With TASK, we obtain for a 2D sheet of Hf2Zr3Se10 in C2/m, monoclinic (2 layers) a calculated minimum direct energy gap of 1.274 eV. Calculations on a (010) slab of Mg3Ga2Al in Ibam, orthorhombic (7.1 Å film) with DFT (LDA) (remark: doubtful: it includes the strain energy of another functional's geometry) yield a γ_surf of 0.83 J/m2.